DFT results

Formula & Space group & Functional & Unscreened plasma frequency [eV] & Root-mean-square Fermi velocity [×10⁵ m/s] & ρ$_{0}$ × λ [×10⁻¹⁶ Ω m²] & ħω_p,min [eV] & Plasma frequency along the direction where it is highest [eV] & Best-axis ρλ [×10⁻¹⁶ Ω m²] \\
\hline
MnTeS$_{4}$ & P2/m, no. 10 & r²SCAN+rVV10 & 0.37 & 1.81 & 768 & 0.19 & 0.50 & 484 \\
TiRh$_{2}$Pt & P4/mmm, no. 123 & r²SCAN & 5.52 & 5.65 & 9.52 & 5.44 & 5.56 & 9.27 \\